Simulation summary

RPBE gives He in an interstitial position in cobalt metal (P63/mmc, #194) (ferromagnetic, another low-energy site, He coordinated by 4 Co, 1.39 Å from the nearest ideal Co lattice site) a lowest of the three local vibrational mode energies of He (host atoms fixed) of 51 meV, an intermediate ħω of the three localized He modes in a rigid host lattice of 51 meV and a highest of the three localised-mode energies of helium (frozen host) of 73 meV.